DFT results

| compound | case | theory | remark | result |
|---|---|---|---|---|
| pristine Ru(0001) | Ru atom (in C14H18Ru; bonded to H and 6 C, and to 3 Ru of the surface) of reacted Ru(EtCp)2 (rearranged), coverage 0.99 × 10¹⁴ cm⁻² | RPBE ΔSCF on r2SCAN+rVV10 geometries | not checked against measurements; other products may be lower; less sure for a transition metal in a compound | core-level Ru 3d5/2 binding-energy shift (relative to Ru bonded to 10 C in gaseous Ru(EtCp)2, after adding the adsorbate-free surface's work function) -0.49 eV |
| amorphous HfO2 surface with F at an areal density of 6.7 atoms/nm² | Ru atom (bonded to 10 C) of intact adsorbed Ru(EtCp)2, coverage 0.84 × 10¹⁴ cm⁻² | HSE06 ΔSCF on r2SCAN+rVV10 geometries | not checked against measurements; one small patch, and a learned potential made the glass; the surface is metastable, as it has a lower form; less sure for a transition metal in a compound | core-level Ru 3d5/2 binding-energy shift (relative to Ru bonded to 10 C in gaseous Ru(EtCp)2) 0.22 eV |
| NiSi(010) (clean surface, Pnma indexing, b = shortest axis) | Ru atom (bonded to H and 6 C, and to 2 Si and Ni of the surface) of intact adsorbed RuCp2, coverage 0.89 × 10¹⁴ cm⁻² | PBEsol ΔSCF on r2SCAN+rVV10 geometries | not checked against measurements; the thin slab distorts; the surface is metastable, as it has a lower form; partly dissociated, with a bond stretched by over 18%; less sure for a transition metal in a compound | core-level Ru 3d5/2 binding-energy shift (relative to Ru bonded to 10 C in gaseous RuCp2, after adding the adsorbate-free surface's work function) -0.99 eV |
| bare RuAl(110) | surface Ru atom (bonded to 6 Al and 4 Ru, and to 2 C of the adsorbate; 0.2 Å above the adsorbate-free surface's top heavy atom; one of 2 alike) beside intact adsorbed RuCp2, coverage 1.00 per nm² | r2SCAN ΔSCF on r2SCAN+rVV10 geometries | its lab check passed, but had no case like this; partly dissociated, with a bond stretched by over 18%; at best metastable, as a reacted form is lower | ΔEB(Ru 3d5/2) relative to the substrate line 0.30 eV; initial-state contribution to the substrate-referenced ruthenium 3d5/2 binding-energy shift 0.33 eV; final-state (screening) contribution to the Ru 3d5/2 binding energy shift from the substrate line -0.03 eV |